Calculations on K2NiF4-type dicalcium silicate in I4/mmm with r²SCAN yield a mean Bader charge (Ca) of 1.57 e, a mean Bader charge (Si) of 3.34 e and a mean Bader charge (O) of -1.62 e. With r2SCAN+U, we obtain for Fe2V3SbP6O24 in P1 a mean Bader charge (Fe) of 1.57 e, a mean Bader charge (V) of 2.08 e, a mean Bader charge (Sb) of 3.25 e, a mean Bader charge (P) of 3.90 e and a mean Bader charge (O) of -1.50 e. With r²SCAN, we obtain for Cu2Na2S3 in C2/m a mean Bader charge (Na) of 0.86 e, a mean Bader charge (Cu) of 0.54 e and a mean Bader charge (S) of -0.93 e. With r²SCAN, we obtain for Sc3Cu8Zn in R3m a mean Bader charge (Sc) of 1.54 e, a mean Bader charge (Cu) of -0.56 e and a mean Bader charge (Zn) of -0.11 e. Calculations on SrGeIrO5 in C2/c with r²SCAN yield a mean Bader charge (Sr) of 1.66 e, a mean Bader charge (Ge) of 2.43 e, a mean Bader charge (Ir) of 1.81 e and a mean Bader charge (O) of -1.18 e. Calculations on Zn6Ag2Pd in P-62m with r²SCAN yield a mean Bader charge (Pd) of -0.65 e, a mean Bader charge (Ag) of -0.38 e and a mean Bader charge (Zn) of 0.24 e. With r²SCAN, we obtain for Y5Co2B6 in R-3m a mean Bader charge (Y) of 1.20 e, a mean Bader charge (Co) of -0.82 e and a mean Bader charge (B) of -0.58 e. With r2SCAN+U, we obtain for TaCo2Sr3O9 in C2 a mean Bader charge (Sr) of 1.64 e, a mean Bader charge (Co) of 1.75 e, a mean Bader charge (Ta) of 2.95 e and a mean Bader charge (O) of -1.26 e. Calculations on Pt6NiCo5 in Immm with r²SCAN yield a mean Bader charge (Co) of 0.59 e, a mean Bader charge (Ni) of 0.37 e and a mean Bader charge (Pt) of -0.56 e. Calculations on La2YbNiPt2Pb3 in Amm2 with r²SCAN yield a mean Bader charge (La) of 1.50 e, a mean Bader charge (Yb) of 1.45 e, a mean Bader charge (Ni) of -0.47 e, a mean Bader charge (Pt) of -1.51 e and a mean Bader charge (Pb) of -0.32 e. Calculations on Cu2PdLa2 in C2/m with r²SCAN yield a mean Bader charge (La) of 1.37 e, a mean Bader charge (Pd) of -1.16 e and a mean Bader charge (Cu) of -0.79 e. With r²SCAN, we obtain for TaTi2Ge2 in P4/mbm a mean Bader charge (Ti) of 1.24 e, a mean Bader charge (Ta) of 0.31 e and a mean Bader charge (Ge) of -1.39 e. With r2SCAN+U, we obtain for La2CoMnO6 in R-3 a mean Bader charge (La) of 2.16 e, a mean Bader charge (Co) of 1.43 e, a mean Bader charge (Mn) of 1.97 e and a mean Bader charge (O) of -1.28 e. With r²SCAN, we obtain for titanium pyroarsenate (TiAs2O7) in P2_1/c a mean Bader charge (Ti) of 2.45 e, a mean Bader charge (As) of 2.90 e and a mean Bader charge (O) of -1.18 e. Calculations on Pt3RhFe2 in Cmmm with r²SCAN yield a mean Bader charge (Fe) of 0.88 e, a mean Bader charge (Rh) of -0.03 e and a mean Bader charge (Pt) of -0.57 e. With r2SCAN+U+rVV10, we obtain for VSr3Br8 in C222 a mean Bader charge (Sr) of 1.59 e, a mean Bader charge (V) of 1.36 e and a mean Bader charge (Br) of -0.76 e. With r2SCAN+rVV10, we obtain for ammonium hexachloropalladate ((NH4)2PdCl6) in P2_1/c a mean Bader charge (N) of -1.14 e, a mean Bader charge (H) of 0.49 e, a mean Bader charge (Pd) of 1.04 e and a mean Bader charge (Cl) of -0.45 e. Calculations on bismuth metasilicate (Bi2SiO5) in C2/c with r²SCAN yield a mean Bader charge (Bi) of 2.03 e, a mean Bader charge (Si) of 3.30 e and a mean Bader charge (O) of -1.47 e. With r2SCAN+rVV10, we obtain for C12H17IO3 in P2_1 a mean Bader charge (C) of 0.20 e, a mean Bader charge (H) of 0.07 e, a mean Bader charge (O) of -1.19 e and a mean Bader charge (I) of -0.07 e. Calculations on C8H12CuN6O8 in P2_1/c with r2SCAN+rVV10 yield a mean Bader charge (Cu) of 1.24 e, a mean Bader charge (C) of 0.57 e, a mean Bader charge (O) of -0.75 e, a mean Bader charge (N) of -0.59 e and a mean Bader charge (H) of 0.31 e. With r2SCAN+rVV10, we obtain for Ba6S2I3Br in C2/m a mean Bader charge (Ba) of 1.20 e, a mean Bader charge (S) of -1.65 e, a mean Bader charge (I) of -0.96 e and a mean Bader charge (Br) of -1.03 e. Calculations on IrRhNi2Co in P2_1/m with r²SCAN yield a mean Bader charge (Co) of 0.34 e, a mean Bader charge (Ni) of 0.09 e, a mean Bader charge (Rh) of -0.16 e and a mean Bader charge (Ir) of -0.37 e. With r²SCAN, we obtain for BiCa2H in P4/nmm a mean Bader charge (Ca) of 1.39 e, a mean Bader charge (Bi) of -1.98 e and a mean Bader charge (H) of -0.81 e. With r2SCAN+rVV10, we obtain for Re3CsSe4Br2 in P2_1/c a mean Bader charge (Cs) of 0.85 e, a mean Bader charge (Re) of 0.78 e, a mean Bader charge (Se) of -0.51 e and a mean Bader charge (Br) of -0.57 e.